Within RPBE//r²SCAN+rVV10, the reaction HF(g) → F(surface) + 1/2 H2(g) on initially bare InP(110), after adsorbing 2.7 F per nm² (1.47 nm² cell) (remark: r2SCAN+rVV10 missed its lab check on metals; a rebuilt layer, which a real surface needn't reach) is found to have a mean differential reaction energy over the range from zero to this coverage of -0.43 eV.

Within DD-r²SCAN, a N substitutional on O (N_O) in monoclinic HfO₂ [P2₁/c] (on the O site with 3 Hf neighbours at a mean 2.08 Å, net spin 1 μB at charge 0 and 0 μB at charge -1, in a metastable form at charge -1) (remark: one charge is never the lowest (negative U); the host also self-traps holes; from an extrapolated curve; such barriers missed their lab check, and real ones can be far lower) is found to have a classical hole trapping barrier from configuration-coordinate potential energy curves, defect charge -1 before capture of 0.50 eV.

the reaction Ta((CH3)3CN)(N(CH3)2)3* → Ta((CH3)3CN)(N(CH3)2)2* + N(CH3)2* on Si-terminated TaSi2(10-12) was studied in harmonic transition-state theory on RPBE//rev-vdW-DF2, where its log10 of the site-normalized backward rate constant in s⁻¹ at unit coverages, 300 °C equals -2.3 and its log10 of the reaction probability per incident gas molecule at 300 °C equals -18.5.

CO on the (111) surface of rhodium precovered with 6.0 oxygen atoms per nm² (1.01 nm² cell) was studied in rev-vdW-DF2, where its minimum adsorbate–surface C–Rh distance equals 1.84 angstrom and its adsorbate C–O bond length equals 1.15 angstrom.

Within r2SCAN, substitutional Ti on Al sites at the Σ3 (112)[1-10] STGB in CsCl-structured RuAl (1.15 solute atoms per nm²) is found to have a nearest-neighbour Ti–Ru spacing (minimum) of 2.56 angstrom, a nearest-neighbour Ti–Al spacing (minimum) of 3.00 angstrom, a Ti solute Bader net charge of 1.47 e and a GB expansion along the plane normal, referenced to the clean GB of 0.02 angstrom.

The reaction N-H* + SiH3(NiPr2) → N-SiH3* + HNiPr2 (first ligand exchange) on (101)-oriented alpha-cristobalite SiO₂ with a surface concentration of 4.9 NH₂/nm2 (1.63 nm² cell) was studied in transition-state theory on HSE06-D3(BJ)//r²SCAN+rVV10 with a CCSD(T) cluster correction (remark: r2SCAN+rVV10 missed its lab check on barriers; the surface is metastable, as it has a lower form), where its base-10 logarithm of the forward reaction rate constant (s⁻¹) from the adsorbed complex at 100 °C equals -6.3, its base-10 logarithm of the forward reaction rate constant (s⁻¹) from the adsorbed complex at 200 °C equals -2.5, its base-10 logarithm of the forward reaction rate constant (s⁻¹) from the adsorbed complex at 300 °C equals 0.0 and its base-10 logarithm of the forward reaction rate constant (s⁻¹) from the adsorbed complex at 400 °C equals 1.8.

Within transition-state theory on r²SCAN+rVV10, the reaction C5HF6O2* + H2O → Hhfac + OH* at a full inhibitor layer of hexafluoroacetylacetone (enol) (bound by Hhfac → C5HO2F6* + ½ H2; 2.5 per nm²) on pristine Ru(0001) (1.57 nm² cell, gas at 10 Pa) (remark: this method missed its lab check on layers' densities and losses; includes a rearrangement of the surface) is found to have an Arrhenius activation energy for reaction from the adsorbed state (250 °C) of 0.61 eV, a base-10 logarithm of the Arrhenius A factor for reaction from the adsorbed precursor state in s⁻¹ at 250 °C of 12.8 and a log k (base 10, k in s⁻¹) for the surface reaction from the adsorbed state at 250 °C of 7.0.

Within HSE06, Ca₂Cu₂Ga [Immm] (r2SCAN structure, axes a < b < c) is found to have a specific Sharvin conductance, (111) plane of 0.535 ×10¹⁵ S/m².

dissociation of adsorbed cyclo[CH₂CH₂CH₂CH₂CH₂] into cyclo[CH₂CH₂CH₂CH₂CH]* and H* on N/Ti-terminated TiN(100) was studied in harmonic transition-state theory on rev-vdW-DF2 (remark: this method missed its lab check on barriers), where its log10(k_f/s⁻¹) at 200 °C equals -2.2, its log10(k_f/s⁻¹) at 300 °C equals 0.2, its log10(k_f/s⁻¹) at 400 °C equals 1.8, its log10 of the site-normalized backward rate constant in s⁻¹ at unit coverages, 300 °C equals 8.8 and its log10 of the reaction probability per incident gas molecule at 300 °C equals -12.0.

The etch step (*Si)2(*SiH)SiF + HF(g) → (*Si)2SiF2 + *SiH2 (HF breaking the Si-Si dimer bond; doped with As; As in place of a subsurface Si, two bonds from the site) on Si(100)-2×1 with the dangling bond of every dimer atom saturated by one H (1.18 nm² cell) was studied in HSE06-D3(BJ)//r²SCAN+rVV10 (remark: not checked against measurements; a state is metallic, and so sensitive to the k-mesh; for very heavy doping, and the dopant's effect is uncertain by about 0.1 eV; its electronic state is in doubt), where its energy change on forming the product from the separated reactants equals -1.24 eV.

Within ωB97M-V//ωB97X-D3(BJ), the gas-phase ligand exchange Co(CH2CHCH2)(CO)3 + SiH2Cl2 → CoCl(CO)3 + SiH2ClCH2CHCH2 is found to have an Eckart transmission coefficient κ at 100 °C (highest TS, triplet pathway) of 1, an Eckart transmission coefficient κ at 200 °C (highest TS, triplet pathway) of 1, an Eckart transmission coefficient κ at 300 °C (highest TS, triplet pathway) of 1 and an Eckart transmission coefficient κ at 400 °C (highest TS, triplet pathway) of 1.

an added In atom in a-Al₂O₃ (charge +2, Fermi level at mid-gap, mean over cells' lowest sites) was studied in r²SCAN+rVV10 on r²SCAN geometries (remark: not checked against measurements; a learned potential made the glass), where its solution energy with bulk indium as the reference state equals 2.06 eV and its solution energy with a gas-phase In atom as reference equals -0.59 eV.

Within LDA, wurtzite GaN doped with 33.3% Y on the cation sites ((0001) film at -1% biaxial strain, one quasi-random Ga32Y16N48 cell, lowest unconstrained path found for polarization reversal in 48 formula units) (remark: not checked against measurements) is found to have a ferroelectric switching barrier of 52.7 meV per formula unit.

Within ωB97M-V//ωB97X-D3(BJ), the gas-phase dissociative ionization e⁻ + AlMe(OH) → Al(OH)⁺ + CH3 + 2 e⁻ (remark: not checked against measurements) is found to have a thermochemical threshold E_th(0 K) of 10.33 eV.

Within rev-vdW-DF2//r²SCAN+rVV10, Br/Cu(111) with 4.6 Br atoms nm⁻² adsorbed on the originally clean surface (0.66 nm² cell) (remark: r2SCAN+rVV10 missed its lab check on level shifts) is found to have an E_vac − E_F of 5.12 eV and a change in work function from the unmodified surface of 0.06 eV.

Within r²SCAN-D4/SMD//B3LYP-D4 with no outer waters, the binding of Cl⁻ to [SbCl₅(H₂O)] in water to give [SbCl₆]⁻ and H₂O (remark: the same calculation in ωB97M-V/SMD missed its lab check; the method's mean absolute error on like measurements is 8.8 log units) is found to have a log10 of the stability constant at 25 °C of 15.1.